DFT results

We ran DFT-HSE06 on interstitial H in amorphous In-Ga-Zn-O with an In:Ga:Zn atomic ratio of 2:1:1 (171-atom sample no. 3) (remark: a learned potential made the glass; the activation energy is too high, to judge by measurements) and found that its long-range migration enthalpy Em from the ground-state site, q = +1 is 1.53 eV. We ran DD-PBE0 on interstitial H in amorphous InGaZnO4 of low density (4.75 g/cm³) (168-atom sample no. 2) (remark: a learned potential made the glass; the activation energy is too high, to judge by measurements) and found that its long-range migration enthalpy Em from the ground-state site, q = +1 is 1.78 eV.